Calculated properties

compound	space group	case	method	remark	result
Sc₀.₅Y₀.₅Al₃	Pm3̄m	randomly mixed alloy	DFT-r2SCAN	-	E_form -0.45 eV atom⁻¹
HfAs2	Pnma	(100) surface, ending in As over As and Hf	DFT-r2SCAN	-	workfunction 4.87 eV
Zn₃MgO₄	Pmn2₁	Li atom occupying a Zn lattice site (Li_Zn), 4b site (0.25, 0.33, 0.5)	r2SCAN with HSE06 band edges	further charges may be stable	no. of unpaired electrons for defect charge 0 1; no. of unpaired electrons for defect charge -1 0.00
CdMg₄S₅	I4̄m2	In atom occupying a Cd lattice site (In_Cd), in the growth environment that most promotes this defect	r2SCAN with HSE06 band edges	further charges may be stable	defect formation energy with EF halfway between the VBM and CBM -0.26 eV
CrVO4-type titanium(III) phosphate	Cmcm	(010) face, top layer P, then 2 O and 2 O	r2SCAN+U	-	perpendicular relaxation of the outermost phosphorus atoms away from the slab's central plane -0.04 Å
MgGa2SiAs4	I-42m	Si on Ga's site, in the growth that favours it most	r2SCAN with HSE06 band edges	-	E_form at the VBM (q = +1) -0.42 eV; E_form at the VBM (q = 0) 1.12 eV; E_form at the VBM (q = -1) 3.06 eV
rock-salt BaTe	Fm-3m	Te vacancy	DFT-HSE06	further charges may be stable	trap level Et − Ev (2+/+) 1.32 eV; trap depth Ec − Et (2+/+) 0.99 eV; trap level Et − Ev (+/0) 2.28 eV; trap depth Ec − Et (+/0) 0.03 eV
URbO₃Cl	P2₁/m	(100) face, top layer Rb, then O, from the bulk band edges	DFT-HSE06	-	electron affinity (EA) 2.84 eV
magnesium tetraboride (MgB₄)	Pnma	-	r2SCAN with HSE06 band edges	-	p-type Fermi-level pinning energy relative to the valence band maximum -1.95 eV; n-type Fermi-level limit below the conduction band edge 0.12 eV
Al₂₀V₂Sc	Fd3̄m	dilute Fe impurity	DFT-r2SCAN	it replaces Al	ΔH_soln (at solute saturation) 0.53 eV; ΔV -6.2 Å³ per solute atom; magnetic moment of the solute atom 2.2 μB
Rh₂PuSi₂	I4/mmm	(001) face, top layer Pu, then Si	DFT-r2SCAN	-	workfunction 2.66 eV
Ti2Ge3Si	C2221	dilute Ga solute	DFT-r2SCAN	it replaces Si; with a chemical potential of -0.27 eV for the replaced atom	ΔH_sol (elemental solute reference) -0.15 eV
GdRbS₂	R3̄m	(0001) face, top layer a half-occupied layer of Rb, then S	r2SCAN+rVV10	-	surface energy σ 0.62 J m⁻²
Mg₀.₇₅Mn₀.₂₅CuSb	F4̄3m	randomly mixed alloy	DFT-r2SCAN	-	mean magnitude of ms(Mn) inside atomic spheres 4.22 μB
K2SrP4O12	I-4	F on O's site, site 8g at 0.11 0.69 0.04, in the growth that favours it most	r2SCAN with HSE06 band edges	-	defect formation energy with EF halfway between the VBM and CBM 0.87 eV
enargite-type Cu₃SbS₄	-	(010) face, top layer CuSbS, then S	DFT-r2SCAN	-	surface energy σ 0.30 J m⁻²
La4MgIr	F-43m	(100) surface, ending in 2 Mg over La and, on the other side, ending in 2 Ir over 2 La	DFT-r2SCAN	-	average surface formation energy 0.89 J m⁻²; mean tensile surface stress τ (in-plane average) 0.6 N/m
Nb4MoSb4	I4/m	(310) surface, ending in Sb (out of NbSb) over Nb, Sb, Nb (out of NbSb) and Mo	DFT-r2SCAN	-	perpendicular relaxation of the outermost antimony atoms away from the slab's central plane 0.32 Å
GaCr4S8	F-43m	(111) surface, ending in Cr over 3 S and, on the other side, ending in Ga over 4 S	DFT-r2SCAN	-	average surface formation energy 0.64 J m⁻²; mean tensile surface stress τ (in-plane average) 0.2 N/m
Pd₃Rb₂Se₄	Fddd	vacancy on the Se sublattice (V_Se), in the growth environment that most promotes this defect	r2SCAN+rVV10 with HSE06 band edges	further charges may be stable	defect formation energy with EF halfway between the VBM and CBM 1.19 eV
TaTi₇N₈	Fm3̄m	(111) face, top layer a half-occupied layer of Ti, then 4 N	DFT-r2SCAN	-	workfunction 3.76 eV
La2MoO6	I41/acd	(101) surface, ending in O over half a plane of O, La and Mo, from the bulk band edges	DFT-r2SCAN	-	electron affinity (EA) 3.25 eV
β-nickel monoaluminide	-	(111) face, top layer a half-occupied layer of Ni, then Al	DFT-r2SCAN	-	perpendicular relaxation of the outermost nickel atoms away from the slab's central plane -0.32 Å
calcium fluoride (CaF₂)	Fm3̄m	Na-F pair (Na_Ca–Fᵢ)	DFT-HSE06	shallow levels aren't counted	maximum stable charge 1 e; lowest charge at which the defect is stable -2 e